am-InGaZnO4, Zn atom (bonded to 5 O; 3.22 Å from the defect) at interstitial H (charge -1; as H on metal; nearest metals In at 2.1 Å, In at 2.1 Å, Zn at 2.7 Å, Ga at 2.7 Å and In at 2.7 Å) / r²SCAN (remark: not checked against measurements; a learned potential made the glass; usually not the lowest form at this charge; without the cell's charged background, about 0.2 eV higher per unit of positive charge; with the core hole its sign may differ) / initial-state Zn 1s binding-energy shift (relative to its element's mean in the defect-free film): -0.06 eV / initial-state Zn 1s binding-energy shift (relative to the same atom without the defect): -0.05 eV
amorphous mixed oxide of indium, gallium and zinc in the atomic proportions 5:1:3, Zn atom (bonded to 5 O; 2.24 Å from the defect) at an O vacancy (charge +2; the missing O was bonded to 2 In and 1 Zn; nearest metals Zn at 2.2 Å, In at 2.3 Å, In at 2.7 Å, Zn at 3.2 Å and In at 3.3 Å) / r²SCAN (remark: not checked against measurements; a learned potential made the glass; without the cell's charged background, about 0.2 eV higher per unit of positive charge; with the core hole its sign may differ) / initial-state Zn 1s binding-energy shift (relative to its element's mean in the defect-free film): 0.36 eV / initial-state Zn 1s binding-energy shift (relative to the same atom without the defect): 0.55 eV